When a Ga atom (bonded to 5 O at 1.91 to 2.03 Å) in amorphous indium gallium oxide with an atomic In:Ga ratio of 1:1 (quenched sample no. 8, free of defects) is calculated with r2SCAN with semicore states (remark: such values missed their lab check; a learned potential made the glass), the ⁷¹Ga quadrupolar coupling constant C_Q is 26.4 MHz. When P diffusion along the Σ5 (210)[001] symmetric tilt grain boundary in fcc Ir is calculated with PBEsol (remark: the same calculation in r2SCAN missed its lab check), the E_m of the substitutional P–Ir vacancy pair along [001] is 1.55 eV, the E_m of the substitutional P–Ir vacancy pair along [1-20] is 1.96 eV, the P interstitial(cy) migration barrier along [001] is 1.46 eV and the P interstitial(cy) migration barrier along [1-20] is 1.91 eV.